DFT results

formula & space group & case & functional & remark & result \\
\hline
Ag2ZnSiO4 & Pc & -1.5% biaxial strain in the (001) plane & revPBE0 & - & computed Eg (direct) 3.156 eV \\
triclinic Ta3NbN4O4 & #1 & - & WC & - & E_form -2.25 eV/atom \\
orthorhombic BaCa2ZnO4 & #65 & - & MACE-MPA-0 (machine-learned potential) & doubtful: the cell and its end members may not have kept one structure & formation energy referenced to the Cmmm phases of Ca3ZnO4 and Ba3ZnO4 69.29 meV/atom \\
Cd2STe & Pmn21 & - & rVV10 & without LO-TO splitting & top zone-centre optical mode 256 cm^-1 \\